Computed values

| Compound | System | Functional | Remark | WF [eV] |
|---|---|---|---|---|
| VS₂ (vanadium(IV) sulfide) | isolated sheet, in the unit cell of NbS₂ | DFT-PBEsol | - | 6.07 |
| W2SnS5Se | sheet | DFT-PBEsol | doubtful | 5.53 |
| V₂MoReS₈ | isolated sheet | DFT-PBEsol | - | 5.86 |
| Nb2Mo2S5Se3 | sheet, +2% biaxial strain in its plane | r2SCAN+rVV10 | - | 6.02 |
| VSnSe4 | sheet, +2% uniaxial strain in its plane, at right angles to a shortest lattice vector, other dimensions held | DFT (r2SCAN) | - | 5.79 |
| HfVSe2Te2 | sheet | HSE03 | doubtful: this k-mesh is coarse for a metal | 5.67 |
| Hf₃TiSe₈ | isolated sheet | DFT-PBEsol | - | 5.27 |
| MoTe₂ (molybdenum(IV) telluride) | isolated sheet, isotropic in-plane strain of -3% | DFT-PBE | - | 4.25 |
| HfTi₂Se₅Te | isolated sheet, in the unit cell of HfZr₂Se₅Te | DFT-PBEsol | - | 5.22 |
| HfTaS2Se2 | sheet | WC | - | 5.07 |
| ZrSnSSe₃ | isolated sheet | DFT-PBE | doubtful | 5.88 |
| ReMoO₆ | isolated sheet | DFT (r2SCAN) | doubtful | 6.04 |
| La₂TeI₂ | isolated sheet | DFT (r2SCAN) | - | 3.72 |
| FeS (ferrous sulfide) | isolated sheet | DFT-PBEsol | - | 4.87 |
| WVS₂Te₂ | isolated sheet, isotropic in-plane strain of +3% | DFT (r2SCAN) | doubtful | 4.81 |
| NbWS₄ | isolated sheet, isotropic in-plane strain of +3% | DFT-PBE | - | 5.99 |
| CuO | sheet | DFT-PBEsol | - | 5.37 |
| Ge₂WCrTe₆ | isolated sheet, isotropic in-plane strain of +1.2% | PW91 | doubtful | 4.58 |
| InGaSTe₂ | isolated sheet | HSEsol | doubtful: this k-mesh is coarse for a metal | 5.02 |
| In₂Sb₂Se₃Te₃ | isolated sheet | DFT (LDA) | doubtful | 5.55 |
| MoVS₄ | isolated sheet, in the unit cell of HfVS₄ | DFT (r2SCAN) | doubtful | 5.86 |
| HfNbSe₄ | isolated sheet, -0.5% in-plane uniaxial strain perpendicular to the shortest lattice vector | WC | - | 5.07 |
| Zn₂FeO₆ | isolated sheet | DFT-PBEsol | doubtful | 7.98 |
| HfTe₂ (hafnium(IV) telluride) | isolated sheet | DFT-PBE | - | 4.73 |
| NbTe₂ (niobium(IV) telluride) | isolated sheet | DFT (LDA) | - | 5.25 |
| C (carbon) | isolated sheet, isotropic in-plane strain of +1.5% | DFT-PBE | doubtful | 4.45 |
| ZrPbPBr | isolated sheet | hybrid DFT (HSE06) | doubtful: this k-mesh is coarse for a metal | 4.28 |
| VBr₃ (vanadium tribromide) | isolated sheet, isotropic in-plane strain of +1% | DFT-PBEsol | - | 5.50 |
| ZrWSe₄ | isolated sheet | DFT-PBE | - | 4.99 |
| TaSe2 | sheet | DFT-PBE | - | 5.39 |
| ScInNb₂S₄Se₄ | isolated sheet | DFT-PBEsol | doubtful | 5.57 |
| SnMoS₄ | isolated sheet, isotropic in-plane strain of -1% | DFT-PBEsol | - | 5.91 |